Computed values

crystal	space group	system	functional	remark	E_f [eV]
InAl2BP4	Pm	neutral Al vacancy (site 1 of 2), 32-atom cell, from the pure elements	PET-OMat-S (machine-learned potential)	-	3.17
monoclinic Cs2CaCd2S4	C2/m	neutral Vac_Cd, 36-atom supercell, referenced to the pure elements	PBEsol	doubtful: it relaxed to a cell whose proportions differ from the given one's by over 8%	3.47
PbFCl-type CaHCl	-	neutral Vac_Cl, 48-atom supercell, referenced to the pure elements	PBEsol	-	4.27
tetragonal Rh2PdZn9	P4/mmm	neutral Vac_Pd, 48-atom supercell, referenced to the pure elements	HSE06	doubtful: it includes the strain energy of another functional's geometry	1.54
cubic VMoMn4	F-43m	neutral Va_Mo, 24-atom supercell, referenced to the pure elements	HSE06	doubtful: it includes the strain energy of another functional's geometry	3.69
tetragonal Ta3Pd7Au2	I4/mmm	neutral Vac_Ta (next to 12 Pd), 24-atom supercell, referenced to the pure elements	BEEF-vdW	doubtful: it includes the strain energy of another functional's geometry	2.65
Rb2AgCl7	C2/m	neutral Cl vacancy (next to 2 Cl), 40-atom cell, from the pure elements	r2SCAN	-	1.29
orthorhombic TiPtSi	Pnma	neutral Vac_Pt, 24-atom supercell, referenced to the pure elements	SevenNet-l3i5 (machine-learned potential)	-	2.18